{"compound": "Hf5Fe4In", "space_group": "P4/mmm", "method": "r2SCAN meta-GGA", "states at Fermi level with spin-orbit coupling [per eV per atom]": 0.48}
{"compound": "AuIn3Sn", "space_group": "C2/m", "method": "r2SCAN meta-GGA", "states at Fermi level with spin-orbit coupling [per eV per atom]": 0.41}